Computed values

DFT (r2SCAN) gives B on Zr's site in amorphous ZrB2 (mean over sites) (remark: not checked against measurements; a learned potential made the glass; some hops don't start from their lowest state; sites were chosen for an easy hop of the host's atom) a barrier to hop into a neighbouring Zr vacancy of 0.77 eV.

r2SCAN on HSE06 geometries gives Si on Hf's site next to Y on Hf's site in monoclinic HfO2 (P21/c) (charge 0, spin 1/2, about C1 symmetry, nucleus: O with 3 Hf at 2.05 to 2.13 Å, 2.72 Å from the atom with the most spin) (remark: a lower, rearranged state exists; in a test radical the isotropic part was over 25% off the all-electron value) an isotropic ¹⁷O hyperfine coupling a of -4.70 MHz and an axial ¹⁷O hyperfine coupling b (A∥ = a + 2b) of -3.49 MHz.

DFT (r2SCAN) predicts that a Zn atom (bonded to 4 O; 3.90 Å from the defect) at an O vacancy (charge +2; the missing O was bonded to 4 In; nearest metals In at 2.3 Å, In at 2.5 Å, In at 2.7 Å, In at 2.8 Å and Zn at 3.1 Å) in indium zinc oxide (amorphous, 1 In per 1 Zn) (remark: not checked against measurements; a learned potential made the glass; includes a lasting rearrangement of the glass; without the cell's charged background, about 0.2 eV higher per unit of positive charge; with the core hole its sign may differ) has an initial-state Zn 1s binding-energy shift (relative to its element's mean in the defect-free film) of -0.15 eV and an initial-state Zn 1s binding-energy shift (relative to the same atom without the defect) of -0.33 eV.

DD-PBE0 on HSE06 geometries gives Mn on Sn's site in rutile SnO2 (P42/mnm) (charge -1, spin 2, about C2h symmetry, nucleus: O with 1 Mn at 1.95 Å and 2 Sn at 2.07 to 2.08 Å, 1.95 Å from the atom with the most spin, mean of 2 alike) an isotropic ¹⁷O hyperfine coupling a of 2.20 MHz, an axial ¹⁷O hyperfine coupling b (A∥ = a + 2b) of 1.89 MHz, a quadrupole coupling eQVzz/h of ¹⁷O of 6.71 MHz and a net spin on the atom (in its Voronoi cell) of -0.008 electrons.

CCSD(T)//ωB97X-D3(BJ) predicts that the EI fragmentation FeI(CO)3 + e⁻ → [CO]⁺ + FeI(CO)2 + 2e⁻ (gas phase) (remark: not checked against measurements; some of this molecule's thresholds have a large triples correction; a ground state's spin is unsure) has a thermochemical threshold energy at 0 K of 15.11 eV.

r2SCAN+rVV10 gives a surface Ir atom (bonded to 9 Ir, and to Mo of the adsorbate; 0.1 Å above the adsorbate-free surface's top heavy atom) beside the adsorbed product of the step MoO2Cl2 → MoOCl2* + O* on adsorbate-free Ir(111) (coverage = 0.98/nm2) (remark: the product may have lower forms) a shortest bond length Ir-Ir of 2.65 Å, a longest bond length Ir-Ir of 2.84 Å and a bond length Ir-Mo (to the adsorbate) of 2.37 Å.

PBEsol on HSE06 geometries gives Ti on Hf's site next to interstitial H in HfZrO4 (Pc) (polar orthorhombic phase, Hf and Zr in alternate (001) planes, charge 0, spin 1/2, about C1 symmetry, nucleus: Zr with 7 O at 2.04 to 2.26 Å, 3.33 Å from the atom with the most spin) (remark: hardly checked against measurements for such a metal; the isotropic part is numerically unsure by about 3 MHz; the isotropic part lacks core polarization) an isotropic ⁹¹Zr hyperfine coupling a of -4.47 MHz.

DD-PBE0 on HSE06 geometries gives Cl on O's site next to Mg on Zr's site in monoclinic ZrO2 (P21/c) (charge 0, spin 1/2, on the O site with 3 Zr at a mean 2.09 Å, about C1 symmetry, nucleus: Cl with 1 Mg at 2.34 Å, 3 Zr at 2.49 to 3.26 Å and 1 O at 2.50 Å, part of the defect, 2.5 Å from the atom with the most spin) (remark: this charge is never the stable one; the isotropic part lacks core polarization) an isotropic ³⁵Cl hyperfine coupling a of 47.0 MHz and an axial ³⁵Cl hyperfine coupling b (A∥ = a + 2b) of 21.2 MHz.

r2SCAN+rVV10 predicts that barium-doped Hf0.5Zr0.5O2 in the polar Pca2_1 phase, Ba on 6.25% of cation sites with compensating V_O on 3.12% of O sites ((111) film, +2% biaxial strain, Hf15Zr15Ba2O62 SQS cell, homogeneous polarization switching via Pbcm with O crossing the cation planes) (remark: not checked against measurements; the polar phase is strongly distorted) has a switching barrier of 137.2 meV per formula unit, an energy of the reversed state relative to the start, with the dopants left in place of 7.6 meV per formula unit, a spontaneous polarization (half the charge switched along c) of 70.2 μC/cm² and a spontaneous polarization (normal to the film) of 39.5 μC/cm².

DFT (r2SCAN) predicts that an isolated 1.2 nm thick (10-10) slab of niobium disilicide (P6_222, #180) (17 atomic planes thick, silicon outermost on each side, initially 0.66 Å from the silicon plane beneath) (remark: not checked against measurements) has an excess energy over the bulk crystal (0 K, surplus atoms referred to diamond Si) of 0.301 eV/atom and an excess energy per nominal surface area (0 K, surplus atoms referred to diamond Si) of 1.98 J/m².

harmonic transition-state theory on r2SCAN+rVV10//rev-vdW-DF2 predicts that the reaction Zr(CH3)2* + H* → Zr(CH3)* + CH4* on Al-terminated D023-ZrAl3(110) (remark: the same calculation in rev-vdW-DF2 missed its lab check on barriers; the saddle is only one stage's, and another may be higher; DFT didn't follow the whole path) has a log10 of the forward rate constant in s⁻¹ (200 °C, per site at unit coverages) of 3.6, a log10 of the forward rate constant in s⁻¹ (300 °C, per site at unit coverages) of 5.4, a log10 of the forward rate constant in s⁻¹ (400 °C, per site at unit coverages) of 6.7 and a log10 of the backward rate constant in s⁻¹ (300 °C, per site at unit coverages) of 5.8.

rev-vdW-DF2//r2SCAN+rVV10 predicts that the ligand transfer F* + Ga(NMe2)3 → NMe2* + GaF(NMe2)2, which hands NMe2 to a top Al atom (originally bonded to 5 F) on α-AlF3(01-12) at its fivefold site (1.92 nm² cell) (remark: not checked against measurements) has an adsorption energy before reaction (negative if bound) of -2.87 eV, a reaction energy (from the separated reactants to the adsorbed products, before desorption) of -1.94 eV and a reaction energy (from the separated reactants to the separated products, in the surface's lowest form found) of 0.47 eV.